Calculated properties

PuWO6 in R-3, No. 148 / r²SCAN / magnetic moment 0.00 μ_B/atom